SnNa4O4 (P-1)
functional: r2SCAN+rVV10
magnetization M: 0.0 μ_B/atom

RbH2I3O9 (P1), element: O, site: O18
functional: the Bethe-Salpeter equation for an X-ray absorption spectrum (on r2SCAN's bands)
BSE absorption cross-section at the first O K-edge peak: 2.97 Mb

MoFeLaCaO6 (Pc)
functional: r2SCANh
maximum local magnetic moment: 3.88 Bohr magnetons
Js: 0.29 T

Mg2Zn3Se5 (C2)
functional: hybrid DFT (HSE06)
E_f: -1.1 eV per atom